Cu2O (Pn-3m): calculated and measured properties

### Melting point
| source | value | notes |
|---|---|---|
| GGA-PBEsol | 1105 K | calculated |
| r²SCAN | 1225 K | calculated |
| measured | 1230 °C, or 1503 K | cubic |

### C11
| source | value | notes |
|---|---|---|
| rev-vdW-DF2 | 130.1 GPa | calculated |
| CHGNet 0.3.0 (machine-learned potential) | 147.2 GPa | calculated |
| PET-OMat-S (machine-learned potential) | 100 GPa | calculated |
| r²SCAN | 139 GPa | calculated |
| GGA-PBE | 122.5 GPa | calculated |
| r2SCAN+D4 | 146.7 GPa | calculated |
| LDA+U | 130.6 GPa | calculated |
| PET-OMAD-S (machine-learned potential) | 124.9 GPa | calculated |
| GGA-PBEsol | 140.1 GPa | calculated |
| LDA | 156.3 GPa | calculated |
| PBEsol+SOC | 142.1 GPa | calculated |
| PBEsol+D3(BJ) | 156 GPa | calculated |
| revPBE | 104.1 GPa | calculated |
| r2SCAN+D3(BJ) | 137.7 GPa | calculated |
| measured | 121 GPa | - |
| measured | 116.5 GPa | pulse-echo |
| measured | 126.1 GPa | cuprite, 293 K |